Calculated properties

According to r2SCAN+rVV10, Na2SrZrCl8 [P2/m] has a density-of-states mass of conduction electrons of 9.5 mₑ, an effective density of states in the conduction band at 300 K of 7.3e+20 cm⁻³, an energy difference between the first and second conduction bands of 0.06 eV, an effective mass of a hole (m*h) of 2.4 mₑ, a DOS effective mass m*_DOS (holes) of 6.1 mₑ and a valence-band effective DOS at 300 K of 3.8e+20 cm⁻³.
At the r2SCAN+rVV10 level, trigonal Am2TlI6 [P-31m] shows a dNN(Am–I) of 3.15 angstrom and a dNN(Tl–I) of 3.44 angstrom.
At the r2SCAN+rVV10 level, CH4EuNaO7P2 [P21/c] shows a magnetic moment per atom of 0.38 μB/atom.
According to HSE06 hybrid DFT, monoclinic AlCsH5As3O12 [Cc] has a calculated smallest direct gap of 5.76 eV and a calculated band gap in the presence of spin-orbit coupling of 5.76 eV.
According to r2SCAN meta-GGA, CuAl [Cm] has a real part of the dielectric function at 633 nm of -12 and an Im(ε) at 633 nm of 43.
According to r2SCAN meta-GGA, ruthenium-99 Mössbauer spectra of tetragonal Sn2RuNiNb2 [I-42d] has a Ru Mössbauer isomer shift with respect to ruthenium metal of -0.02 mm/s, a Ru Mössbauer quadrupole coupling constant e²qQ of 0.11 mm/s, an EFG Vzz (Ru) of 1.46 ×10²¹ V/m² and a quadrupole asymmetry parameter for ruthenium of 0.00.
According to r2SCAN meta-GGA, orthorhombic TaTi3 [Pmm2] has an average Bader volume of Ti of 14.5 Å^3 and an average Bader volume of Ta of 26.9 Å^3.
At the r2SCAN meta-GGA level, iridium-193 Mössbauer spectra of rhombohedral Ir3RhY2 [R-3m] shows an Ir Mössbauer isomer shift with respect to iridium metal of 1.17 mm/s.